Computed values

ZrIr$_5$ [Cmmm, No. 65] by r²SCAN => 450 nm reflectance 61 %, 550 nm reflectance 63 %, 633 nm reflectance 65 %, 650 nm reflectance 65 %
Nb4InC3 [P63/mmc] by r²SCAN => 450 nm reflectance 57 %, 550 nm reflectance 60 %, 633 nm reflectance 57 %, 650 nm reflectance 56 %
Sc8As3Te4S [R-3m] by r²SCAN => 450 nm reflectance 29 %, 550 nm reflectance 31 %, 633 nm reflectance 32 %, 650 nm reflectance 33 %
HfNiIrSn [F-43m] by r²SCAN => 450 nm reflectance 46 %, 550 nm reflectance 41 %, 633 nm reflectance 44 %, 650 nm reflectance 43 %
La$_2$Rh$_3$ZnSn$_4$ [P$\bar{4}$m2, No. 115] by r²SCAN => 450 nm reflectance 40 %, 550 nm reflectance 48 %, 633 nm reflectance 53 %, 650 nm reflectance 54 %
Sc4Pt2Ga5 [P2/m] by r²SCAN => 450 nm reflectance 50 %, 550 nm reflectance 53 %, 633 nm reflectance 61 %, 650 nm reflectance 63 %
CaMg$_7$ [Fm$\bar{3}$m, No. 225] by r²SCAN => 450 nm reflectance 83 %, 550 nm reflectance 89 %, 633 nm reflectance 92 %, 650 nm reflectance 92 %
Ba$_2$AgZn$_4$Ga$_3$ [P$\bar{4}$m2, No. 115] by r²SCAN => 450 nm reflectance 53 %, 550 nm reflectance 59 %, 633 nm reflectance 62 %, 650 nm reflectance 62 %
Ru2SnSi [P4/mmm] by r²SCAN => 450 nm reflectance 47 %, 550 nm reflectance 50 %, 633 nm reflectance 48 %, 650 nm reflectance 48 %
Ru2HfSi [Cmcm] by r²SCAN => 450 nm reflectance 50 %, 550 nm reflectance 53 %, 633 nm reflectance 52 %, 650 nm reflectance 51 %
Sr$_2$Ag$_5$Al$_3$ [Ibam, No. 72] by r²SCAN => 450 nm reflectance 63 %, 550 nm reflectance 65 %, 633 nm reflectance 67 %, 650 nm reflectance 68 %
ScTaPt$_6$ [P4/mmm, No. 123] by r²SCAN => 450 nm reflectance 60 %, 550 nm reflectance 57 %, 633 nm reflectance 58 %, 650 nm reflectance 57 %
Fe4Al3Si [P4/mmm] by r²SCAN => 450 nm reflectance 45 %, 550 nm reflectance 47 %, 633 nm reflectance 48 %, 650 nm reflectance 48 %
Sr$_2$Ag$_2$Al [Fdd2, No. 43] by r²SCAN => 450 nm reflectance 64 %, 550 nm reflectance 68 %, 633 nm reflectance 70 %, 650 nm reflectance 71 %
C14 Laves phase TiFe2 [P63/mmc] by r²SCAN => 450 nm reflectance 51 %, 550 nm reflectance 62 %, 633 nm reflectance 63 %, 650 nm reflectance 63 %
TiTaCAs [P$\bar{3}$m1, No. 164] by r²SCAN => 450 nm reflectance 47 %, 550 nm reflectance 48 %, 633 nm reflectance 51 %, 650 nm reflectance 52 %
LaYCu$_2$GeSi [P3m1, No. 156] by r²SCAN => 450 nm reflectance 35 %, 550 nm reflectance 41 %, 633 nm reflectance 53 %, 650 nm reflectance 55 %
MgRuIrSb [F-43m] by r²SCAN => 450 nm reflectance 43 %, 550 nm reflectance 52 %, 633 nm reflectance 48 %, 650 nm reflectance 48 %
PtZn$_8$ [I4/mmm, No. 139] by r²SCAN => 450 nm reflectance 73 %, 550 nm reflectance 77 %, 633 nm reflectance 79 %, 650 nm reflectance 79 %
LaNi$_9$Si$_4$ [I4/mcm, No. 140] by r²SCAN => 450 nm reflectance 45 %, 550 nm reflectance 50 %, 633 nm reflectance 51 %, 650 nm reflectance 51 %
RuCu$_5$Zn$_6$ [Immm, No. 71] by r²SCAN => 450 nm reflectance 58 %, 550 nm reflectance 67 %, 633 nm reflectance 70 %, 650 nm reflectance 71 %
YbAuBi [P6$_3$mc, No. 186] by r2SCAN+rVV10 => 450 nm reflectance 55 %, 550 nm reflectance 50 %, 633 nm reflectance 46 %, 650 nm reflectance 46 %
Y$_2$ScIn$_3$ [P4/mmm, No. 123] by r²SCAN => 450 nm reflectance 58 %, 550 nm reflectance 57 %, 633 nm reflectance 59 %, 650 nm reflectance 59 %
YSiB [P-6m2] by r²SCAN => 450 nm reflectance 51 %, 550 nm reflectance 55 %, 633 nm reflectance 52 %, 650 nm reflectance 53 %
Sc3Ni2Rh [P4/mmm] by r²SCAN => 450 nm reflectance 33 %, 550 nm reflectance 35 %, 633 nm reflectance 47 %, 650 nm reflectance 51 %
NbCoNiGa [F$\bar{4}$3m, No. 216] by r²SCAN => 450 nm reflectance 51 %, 550 nm reflectance 47 %, 633 nm reflectance 46 %, 650 nm reflectance 47 %
TiPt$_7$Si$_2$ [I4/mmm, No. 139] by r²SCAN => 450 nm reflectance 57 %, 550 nm reflectance 59 %, 633 nm reflectance 60 %, 650 nm reflectance 60 %
Sc$_5$Cu$_4$In [P4/mmm, No. 123] by r²SCAN => 450 nm reflectance 36 %, 550 nm reflectance 41 %, 633 nm reflectance 43 %, 650 nm reflectance 44 %
Sc$_3$PtGe$_3$ [C2/m, No. 12] by r²SCAN => 450 nm reflectance 46 %, 550 nm reflectance 44 %, 633 nm reflectance 46 %, 650 nm reflectance 47 %
CaYZnAl [P4mm] by r²SCAN => 450 nm reflectance 57 %, 550 nm reflectance 55 %, 633 nm reflectance 52 %, 650 nm reflectance 51 %
Sc$_2$Ir$_3$Si [P6$_3$/mmc, No. 194] by r²SCAN => 450 nm reflectance 55 %, 550 nm reflectance 51 %, 633 nm reflectance 54 %, 650 nm reflectance 54 %
MgNi$_2$Ga$_2$ [P$\bar{3}$m1, No. 164] by r²SCAN => 450 nm reflectance 45 %, 550 nm reflectance 35 %, 633 nm reflectance 47 %, 650 nm reflectance 50 %